1. SrCu2SnSe4 (copper strontium tin selenide) (space group Ama2, No. 40): r2SCAN+rVV10 atomic volume 24.6 A^3/atom
2. BaIn2PoO6 (space group R3, No. 146): r²SCAN CBM effective mass 1.42 m_e
3. LaBiO2Cl2 (space group P4/nmm): r²SCAN net magnetic moment μ 0.00 μB per atom
4. alpha-calcium pentafluoroaluminate: r2SCAN, of the electrons alone, at long wavelengths birefringence 0.005, refractive index (RI) 1.401